Simulation summary

formula  space group  system  theory  remark  result  lab value
monoclinic Mn1 Ni1 Se4  P2/m, #10  -  r2SCAN + spin-orbit coupling  -  magnetic anisotropy constant 0.57 MJ/m³; magnetic anisotropy energy 0.42 meV per magnetic atom; magnetic anisotropy field 4.5 T; magnetic hardness parameter 2.67; bound on the energy product 20 kJ/m³  -
hexagonal Ga2 Ir1 Mg6  P-62m, #189  193Ir Mössbauer effect  r2SCAN  -  quadrupole splitting (Ir) -0.23 mm/s; field gradient Vzz (Ir) -1.48 ×10²¹ V/m²; field gradient's asymmetry (Ir) 0.00  -
orthorhombic Ag1 Ba4 I5  Immm, #71  -  r2SCAN+rVV10  -  field gradient's asymmetry (Ag) 0.71  -
CaFe2O(BO3)2  R32  -  r2SCAN + spin-orbit coupling  -  orbital moments (spins along [0.08 0.16 1], Fe) 0.012 μB; orbital moments (spins along a, Fe) 0.016 μB  -
monoclinic Rh1 Ru1 Se4 Ti1  Cm, #8  -  r2SCAN  -  mean spins with what they induce (Ti) 0.34 μB  -
orthorhombic Cu2 O3 Si1  Imm2, #44  mobile holes (h⁺)  HSE06 + spin-orbit coupling  -  Seebeck coefficient at 300 K (doping 1e+18 per cm³) 728 μV/K; Seebeck coefficient at 300 K (doping 1e+19 per cm³) 530 μV/K; Seebeck coefficient at 300 K (doping 1e+20 per cm³) 335 μV/K; Seebeck coefficient at 300 K (doping 1e+21 per cm³) 162 μV/K  -
hexagonal Au2 Ba1  P6/mmm, #191  -  r2SCAN  -  quadrupole coupling size (Au) 353 MHz; highest NQR line (Au) 176 MHz  -
rutile titanium dioxide  -  magnesium substituting for titanium  r2SCAN with HSE06 band edges  further charges may be stable  transition level above valence band (0/-2) 0.23 eV  -
orthorhombic Au4 Sr2 Zn5  Fmmm, #69  -  r2SCAN  -  quadrupole coupling size (Au) 177 MHz; highest NQR line (Au) 88.8 MHz  -
cesium silver bismuth chloride double perovskite  Fm-3m, #225  on the r2SCAN+rVV10 structure  G0W0@r2SCAN  -  theoretical band gap 3.7 eV  band gap 2.77 eV (double perovskite)
RhIr2Cu  C2/m  193Ir Mössbauer spectrum  r2SCAN  -  quadrupole splitting (Ir) 0.95 mm/s; field gradient Vzz (Ir) 6.14 ×10²¹ V/m²; field gradient's asymmetry (Ir) 0.14  -
half-Heusler TiPtGe  -  electron transport  HSE06 + spin-orbit coupling  -  Seebeck coefficient at 900 K (doping 1e+18 per cm³) -825 μV/K; Seebeck coefficient at 900 K (doping 1e+19 per cm³) -631 μV/K; Seebeck coefficient at 900 K (doping 1e+20 per cm³) -433 μV/K; Seebeck coefficient at 900 K (doping 1e+21 per cm³) -240 μV/K  -
orthorhombic Fe3 Sc2 Si1  Amm2, #38  -  r2SCAN + spin-orbit coupling  -  magnetic anisotropy constant 0.43 MJ/m³; magnetic anisotropy energy 0.078 meV per magnetic atom; magnetic anisotropy field 1.5 T; magnetic hardness parameter 1.05; bound on the energy product 96 kJ/m³  -
orthorhombic Au1 Ga1  Cmcm, #63  -  r2SCAN  -  field gradient Vzz (Au) 25.9 ×10²¹ V/m²; field gradient's asymmetry (Au) 0.51; quadrupole coupling size (Au) 343 MHz; highest NQR line (Au) 179 MHz  -
Ca3MgNi  C2/m  -  r2SCAN  -  quadrupole coupling size (Ni) 2.38 MHz; highest NQR line (Ni) 1.25 MHz  -
monoclinic Ag3 Cl7 Np1  Cm, #8  -  r2SCAN+rVV10 shifted to the HSE06 gap  -  theoretical onset above band gap 0.11 eV  -
PtCd  P4/mmm  -  r2SCAN  -  field gradient Vzz (Pt) 16.5 ×10²¹ V/m²; field gradient's asymmetry (Pt) 0.00  -
hexagonal Ir3 Y1 Zn2  P6/mmm, #191  -  r2SCAN  -  field gradient Vzz (Ir) -25.8 ×10²¹ V/m²; field gradient's asymmetry (Ir) 0.45; quadrupole coupling size (Ir) 509 MHz; highest NQR line (Ir) 263 MHz  -
magnesium fluoride (100)/trigonal germanium dioxide (10-11) junction  -  -  r2SCAN+rVV10  -  work of separation 0.79 J/m²; interface dipole 0.63 eV  -
tetragonal Ga2 Ir2 Y1  I4/mmm, #139  193Ir Mössbauer effect  r2SCAN  -  quadrupole splitting (Ir) -2.29 mm/s; field gradient Vzz (Ir) -14.8 ×10²¹ V/m²; field gradient's asymmetry (Ir) 0.00  -
Zn5SeS4  I-4m2  Mn on Zn's site, site 4e at 0 0 0.2, in the growth that favours it most  r2SCAN with HSE06 band edges  further charges may be stable  formation energy with Fermi level at valence band top (charge +2) 0.75 eV; formation energy with Fermi level at valence band top (charge +1) 0.26 eV; formation energy with Fermi level at valence band top (charge 0) 0.17 eV  -
monoclinic Bi1 Se3 Te1  P2₁/m, #11  -  HSE06 + spin-orbit coupling  -  undoped Seebeck coefficient (best conducting, 300 K) 3 μV/K; undoped Seebeck coefficient (best conducting, 600 K) 5 μV/K; undoped Seebeck coefficient (best conducting, 900 K) 2 μV/K; undoped Seebeck coefficient (second, 300 K) -6 μV/K; undoped Seebeck coefficient (second, 600 K) -7 μV/K; undoped Seebeck coefficient (second, 900 K) -8 μV/K  -
orthorhombic Au1 Ba2 Ga5  Cmcm, #63  197Au Mössbauer effect  r2SCAN  -  quadrupole splitting (Au) 5.58 mm/s; field gradient Vzz (Au) 51.0 ×10²¹ V/m²; field gradient's asymmetry (Au) 0.44  -
interface of In₀.₃₁₂₅Al₀.₆₈₇₅As₀.₃₁₂₅P₀.₆₈₇₅ with gallium arsenide, coherently strained to (110)-oriented GaAs  -  -  HSE06 + spin-orbit coupling  -  electron barrier from the first layer into the second -0.130 eV  -